According to r²SCAN+rVV10, initially adsorbate-free hexagonal La2O3(0001) bearing 5.8 adsorbed HCl per nm² (1.20 nm² cell) (remark: a rebuilt layer, which a real surface needn't reach; from a provisional projection) has an ICOHP(H-O), mean for added H bonded to 1 O of -9.40 eV and an average H–O ICOBI of added H atoms coordinated to 1 O of 0.76.